baddeleyite-type HfO$_2$, Li interstitial (Li$_{\mathrm{i}}$), net spin 1 μB at charge 0 and 0 μB at charge -1
functional: HSE06 hybrid DFT
remark: one charge is never the lowest (negative U); the host also self-traps holes; such energies were too low in their lab check
vertical emission energy if radiative (hole capture at charge -1): 4.54 eV